| Compound | Symmetry | System | Method | Calculated band gap [eV] |
|---|---|---|---|---|
| CsS3 | P-1 | (010) surface, 9.1 Å film | r²SCAN | 1.9 |
| Ca₂CoNaN | #123 | - | PBEsol+DMFT | 0.0 |